Crystal & Case & Method & Remark & Result \\
\hline
amorphous 4:1:1 indium-gallium-zinc oxide & In atom (bonded to 6 O; 3.87 Å from the defect) at an O vacancy holding one H (charge -1; as H on metal; the missing O was bonded to 4 In; nearest metals In at 1.9 Å, In at 1.9 Å, In at 2.2 Å, In at 2.7 Å and In at 3.9 Å) & LAK on r2SCAN geometries & such values missed their lab check, which had only other elements; a learned potential made the glass; it may ionize in a larger cell; metals trap two of the electrons, and in HSE06 such forms are almost never as stable as charge +1 & quadrupole coupling C_Q of ¹¹⁵In -190 MHz \\
amorphous 3:2:1 indium-gallium-zinc oxide & In atom (neighbours O at 2.01, 2.10, 2.11 and 2.21 Å; H at 1.75 Å; nearest metal In at 3.16 Å; 1.75 Å from the defect) at an O vacancy holding two H (charge 0; as two H on metals; the missing O was bonded to 3 In and 1 Ga; nearest metals In at 2.1 Å, Ga at 2.2 Å, In at 2.4 Å, In at 2.4 Å and Ga at 3.7 Å) & HSE06 on r2SCAN geometries & such values missed their lab check, which had only other elements; a learned potential made the glass & quadrupole coupling C_Q of ¹¹⁵In -181 MHz; field-gradient asymmetry η 0.07 \\
amorphous In-Ga-Zn oxide (In:Ga:Zn = 2:1:2) & In atom (bonded to 4 O; 3.59 Å from the defect) at interstitial H (charge -1; as H on metal; nearest metals In at 1.8 Å, Zn at 1.9 Å, Ga at 2.7 Å, Zn at 2.8 Å and In at 3.6 Å) & HSE06 on r2SCAN geometries & such values missed their lab check, which had only other elements; a learned potential made the glass; usually not the lowest form at this charge; includes a lasting rearrangement of the glass & quadrupole coupling C_Q of ¹¹⁵In -322 MHz \\
amorphous In-Ga oxide (In:Ga = 1:1) & In atom (bonded to 5 O; 3.03 Å from the defect) at an O vacancy holding one H (charge +1; as H on metal; the missing O was bonded to 3 In and 1 Ga; nearest metals In at 2.5 Å, In at 2.5 Å, In at 2.7 Å, Ga at 2.7 Å and In at 3.0 Å) & LAK on r2SCAN geometries & such values missed their lab check, which had only other elements; a learned potential made the glass; includes a lasting rearrangement of the glass & quadrupole coupling C_Q of ¹¹⁵In -123 MHz \\
amorphous In-Ga-O with In:Ga = 1:5 & In atom (bonded to 4 O; 3.52 Å from the defect) at interstitial H (charge +1; as a hydroxyl; nearest metals Ga at 2.5 Å, Ga at 2.6 Å, In at 2.8 Å, Ga at 2.8 Å and Ga at 2.8 Å) & HSE06 on r2SCAN geometries & such values missed their lab check, which had only other elements; a learned potential made the glass; includes a lasting rearrangement of the glass; the sign means little, as η is near 1 & quadrupole coupling C_Q of ¹¹⁵In 242 MHz \\
amorphous 10:1:1 indium-gallium-zinc oxide & In atom (bonded to 5 O at 2.02 to 2.15 Å), sample 7, generated by quenching, no defect introduced & r2SCAN with semicore states & such values missed their lab check, which had only other elements; a learned potential made the glass & quadrupole coupling C_Q of ¹¹⁵In 284 MHz \\
amorphous In-Ga-O with In:Ga = 2:1 & In atom (bonded to 5 O at 2.07 to 2.33 Å), sample 8, generated by quenching, no defect introduced & LAK on r2SCAN geometries & such values missed their lab check, which had only other elements; a learned potential made the glass & quadrupole coupling C_Q of ¹¹⁵In 375 MHz \\
amorphous In-Ga-Zn oxide (In:Ga:Zn = 2:3:1) & In atom (bonded to 6 O; 2.62 Å from the defect) at an O vacancy (charge 0; the missing O was bonded to 2 In, 1 Ga and 1 Zn; nearest metals Zn at 1.6 Å, Ga at 1.7 Å, In at 2.4 Å, In at 2.6 Å and In at 3.5 Å) & HSE06 on r2SCAN geometries & such values missed their lab check, which had only other elements; a learned potential made the glass & quadrupole coupling C_Q of ¹¹⁵In 186 MHz \\
amorphous In-Zn-O with In:Zn = 1:5 & In atom (bonded to 6 O at 2.15 to 2.30 Å), sample 6, generated by quenching, no defect introduced & r2SCAN with semicore states & such values missed their lab check, which had only other elements; a learned potential made the glass & quadrupole coupling C_Q of ¹¹⁵In 159 MHz \\
amorphous 3:1:1 indium-gallium-zinc oxide & In atom (bonded to 5 O and 1 H; to 6 O without the defect; 2.01 Å from the defect) at an O vacancy with one H 3.6 Å away (charge -1; as H on metal; the missing O was bonded to 2 In and 1 Zn; the metals nearest to the vacant site are In at 1.6 Å, In at 2.1 Å, In at 2.2 Å, Zn at 2.6 Å and Zn at 3.1 Å) & LAK on r2SCAN geometries & such values missed their lab check, which had only other elements; a learned potential made the glass; it may ionize in a larger cell; metals trap two of the electrons, and in HSE06 such forms are almost never as stable as charge +1 & quadrupole coupling C_Q of ¹¹⁵In -170 MHz \\
a-InGaZnO₄ (low density, 5.53 g/cc) & In atom (bonded to 6 O; 3.75 Å from the defect) at an O vacancy with one H 2.7 Å away (charge -1; as H on metal; the missing O was bonded to 2 In and 1 Zn; the metals nearest to the vacant site are Zn at 1.7 Å, In at 1.7 Å, In at 2.3 Å, Zn at 3.2 Å and In at 3.3 Å) & HSE06 on r2SCAN geometries & such values missed their lab check, which had only other elements; a learned potential made the glass; metals trap two of the electrons, and in HSE06 such forms are almost never as stable as charge +1 & quadrupole coupling C_Q of ¹¹⁵In 238 MHz \\
amorphous In-Ga-Zn oxide (In:Ga:Zn = 5:1:6) & In atom (bonded to 6 O; 3.68 Å from the defect) at an O vacancy holding one H (charge +1; as H on metal; the missing O was bonded to 1 In and 2 Zn; nearest metals Zn at 1.9 Å, Zn at 2.0 Å, In at 2.3 Å, Zn at 2.8 Å and Zn at 3.1 Å) & HSE06 on r2SCAN geometries & such values missed their lab check, which had only other elements; a learned potential made the glass; includes a lasting rearrangement of the glass & quadrupole coupling C_Q of ¹¹⁵In -87 MHz \\
amorphous In2O3 & In atom (bonded to 6 O; 2.62 Å from the defect) at interstitial H (charge -1; as H on metal; nearest metals In at 1.7 Å, In at 2.2 Å, In at 2.6 Å, In at 2.8 Å and In at 2.9 Å) & HSE06 on r2SCAN geometries & such values missed their lab check, which had only other elements; a learned potential made the glass; usually not the lowest form at this charge & quadrupole coupling C_Q of ¹¹⁵In -210 MHz \\
amorphous In-Zn oxide (In:Zn = 5:1) & In atom (bonded to 6 O at 2.04 to 2.39 Å), defect-free, quenched sample 5 & LAK on r2SCAN geometries & such values missed their lab check, which had only other elements; a learned potential made the glass & quadrupole coupling C_Q of ¹¹⁵In -324 MHz \\
amorphous In-Zn-O with In:Zn = 2:1 & In atom (with a share of the trapped electrons; neighbours O at 2.08, 2.26, 2.26, 2.35 and 2.49 Å; nearest metal In at 3.02 Å; 2.81 Å from the defect) at interstitial H (charge -1; as a hydroxyl; nearest metals In at 2.6 Å, In at 2.8 Å, In at 2.8 Å, In at 2.8 Å and In at 3.2 Å) & DFT-r2SCAN & such values missed their lab check, which had only other elements; a learned potential made the glass; it may ionize in a larger cell; metals trap two of the electrons, and in HSE06 such forms are almost never as stable as charge +1; includes a lasting rearrangement of the glass & quadrupole coupling C_Q of ¹¹⁵In -300 MHz; field-gradient asymmetry η 0.10 \\
amorphous 5:1:3 indium-gallium-zinc oxide & In atom (bonded to 5 O; 3.78 Å from the defect) at an O vacancy with one H 3.7 Å away (charge +1; as H on metal; the missing O was bonded to 3 In and 1 Zn; the metals nearest to the vacant site are Zn at 1.6 Å, In at 2.1 Å, In at 2.6 Å, Zn at 3.0 Å and In at 3.0 Å) & LAK on r2SCAN geometries & such values missed their lab check, which had only other elements; a learned potential made the glass & quadrupole coupling C_Q of ¹¹⁵In -215 MHz \\
amorphous In-Ga oxide (In:Ga = 3:1) & In atom (bonded to 5 O; 3.99 Å from the defect) at an O vacancy (charge +2; the missing O was bonded to 3 In; nearest metals In at 2.5 Å, In at 2.6 Å, In at 2.9 Å, Ga at 3.1 Å and In at 3.2 Å) & LAK on r2SCAN geometries & such values missed their lab check, which had only other elements; a learned potential made the glass; includes a lasting rearrangement of the glass & quadrupole coupling C_Q of ¹¹⁵In -325 MHz \\
amorphous In-Ga-O with In:Ga = 1:2 & In atom (with a share of the trapped electrons; neighbours O at 2.14, 2.15, 2.18 and 2.32 Å; nearest metal Ga at 2.68 Å; 4.67 Å from the defect) at an O vacancy holding one H (charge -1; as H on metal; the missing O was bonded to 3 Ga; nearest metals Ga at 2.0 Å, Ga at 2.0 Å, Ga at 2.6 Å, In at 3.2 Å and Ga at 3.3 Å) & DFT-r2SCAN & such values missed their lab check, which had only other elements; a learned potential made the glass; metals trap two of the electrons, and in HSE06 such forms are almost never as stable as charge +1 & quadrupole coupling C_Q of ¹¹⁵In 390 MHz; field-gradient asymmetry η 0.44 \\
amorphous In-Zn oxide (In:Zn = 1:2) & In atom (bonded to 5 O at 2.07 to 2.31 Å), defect-free, quenched sample 6 & r2SCAN with semicore states & such values missed their lab check, which had only other elements; a learned potential made the glass; the sign means little, as η is near 1 & quadrupole coupling C_Q of ¹¹⁵In 219 MHz \\
amorphous 4:2:3 indium-gallium-zinc oxide & In atom (bonded to 5 O; 3.64 Å from the defect) at an O vacancy holding two H (charge 0; as two H on metals; the missing O was bonded to 1 In, 1 Ga and 2 Zn; nearest metals Ga at 1.6 Å, Zn at 1.9 Å, In at 2.5 Å, Zn at 2.7 Å and Zn at 3.4 Å) & HSE06 on r2SCAN geometries & such values missed their lab check, which had only other elements; a learned potential made the glass & quadrupole coupling C_Q of ¹¹⁵In 242 MHz \\
amorphous In-Zn-O with In:Zn = 1:3 & In atom (bonded to 5 O; 3.82 Å from the defect) at an O vacancy (charge +2; the missing O was bonded to 3 In and 1 Zn; nearest metals In at 2.0 Å, Zn at 2.3 Å, In at 2.4 Å, In at 2.7 Å and In at 3.5 Å) & HSE06 on r2SCAN geometries & such values missed their lab check, which had only other elements; a learned potential made the glass; includes a lasting rearrangement of the glass & quadrupole coupling C_Q of ¹¹⁵In 301 MHz \\
amorphous In-Zn-O with In:Zn = 1:1 & In atom (bonded to 5 O; 3.45 Å from the defect) at an O vacancy holding one H (charge +1; as H on metal; the missing O was bonded to 1 In and 2 Zn; nearest metals Zn at 1.8 Å, Zn at 1.9 Å, In at 2.4 Å, In at 3.4 Å and Zn at 3.5 Å) & DFT-r2SCAN & such values missed their lab check, which had only other elements; a learned potential made the glass & quadrupole coupling C_Q of ¹¹⁵In -139 MHz; field-gradient asymmetry η 0.66 \\
amorphous 1:1:4 indium-gallium-zinc oxide & In atom (bonded to 5 O; 3.66 Å from the defect) at an O vacancy with one H 2.9 Å away (charge -1; as H on metal; the missing O was bonded to 4 Zn; the metals nearest to the vacant site are Zn at 1.1 Å, Zn at 1.6 Å, Zn at 2.2 Å, Zn at 3.2 Å and Zn at 3.3 Å) & DFT-r2SCAN & such values missed their lab check, which had only other elements; a learned potential made the glass; metals trap two of the electrons, and in HSE06 such forms are almost never as stable as charge +1; includes a lasting rearrangement of the glass & quadrupole coupling C_Q of ¹¹⁵In -240 MHz; field-gradient asymmetry η 0.54 \\
amorphous In-Ga-Zn oxide (In:Ga:Zn = 2:1:3) & In atom (bonded to 5 O; to 6 O without the defect; 2.50 Å from the defect) at an O vacancy holding one H (charge +1; as H on metal; the missing O was bonded to 2 In and 2 Zn; nearest metals Zn at 1.8 Å, In at 2.0 Å, In at 2.5 Å, Zn at 2.7 Å and In at 3.5 Å) & DFT-r2SCAN & such values missed their lab check, which had only other elements; a learned potential made the glass & quadrupole coupling C_Q of ¹¹⁵In -204 MHz; field-gradient asymmetry η 0.88 \\
amorphous In-Ga-Zn oxide (In:Ga:Zn = 2:1:1) & In atom (bonded to 6 O; 3.44 Å from the defect) at an O vacancy holding two H (charge +2; as one H on metal and a hydroxyl; the missing O was bonded to 1 In, 2 Ga and 1 Zn; nearest metals Ga at 1.7 Å, Zn at 2.0 Å, In at 2.2 Å, Ga at 2.9 Å and In at 3.8 Å) & DFT-r2SCAN & such values missed their lab check, which had only other elements; a learned potential made the glass & quadrupole coupling C_Q of ¹¹⁵In 197 MHz; field-gradient asymmetry η 0.46 \\
amorphous 1:4:1 indium-gallium-zinc oxide & In atom (bonded to 6 O; to 5 O without the defect; 3.84 Å from the defect) at an O vacancy (charge 0; the missing O was bonded to 1 In, 1 Ga and 1 Zn; nearest metals Ga at 1.5 Å, In at 1.8 Å, Zn at 2.5 Å, Ga at 3.3 Å and Ga at 3.5 Å) & HSE06 on r2SCAN geometries & such values missed their lab check, which had only other elements; a learned potential made the glass & quadrupole coupling C_Q of ¹¹⁵In 198 MHz \\